Task: estimate the r2SCAN+rVV10 result for Y₂MnSe₄ in Fd-3m.
Answer: bulk modulus K 60 GPa

Q: What does r²SCAN give for Hf₂Se₃ in Cc?
A: The bulk modulus K is 75 GPa.